Computed values

WC predicts that BaCaTi2O6 (space group Fm-3m, no. 225) (same cell size and shape as BaSrTi2O6) has a calculated band gap of 1.81 eV.
HSE06@PBE predicts that Zn2SnGeO6 (space group R3, no. 146) (+1.6% biaxial strain parallel to (10-10)) has a calculated band gap of 2.99 eV.
r²SCAN+rVV10 gives Bi2Te3-type In2Te3 (same cell size and shape as Sb2Te3) a calculated band gap of 0.00 eV. As measured, unstrained In2Te3 (F-43m) has a band gap of 1.0 eV (298 K).
r²SCAN predicts that InAlO3 (space group R-3c, no. 167) has a calculated band gap of 2.57 eV.
HSE06@PBE gives Ge3Si3N8 (space group Pm, no. 6) (uniaxially strained by +3% along [100]) a calculated band gap of 4.40 eV.
mBJ predicts that Zn6TeS2Se3 (space group C2) has a calculated band gap of 2.77 eV.
HSE06 predicts that InAl2P3 (space group P3m1) (-3.6% biaxial strain in the (0001) plane, other dimensions held) has a calculated band gap of 1.58 eV.
GGA-PBEsol gives B2 NiMn (pressure: 15 GPa) a calculated band gap of 0.00 eV. When NiMn (L1_0, P4/mmm) at ambient pressure is measured, the band gap is 0 eV (a metal, no gap).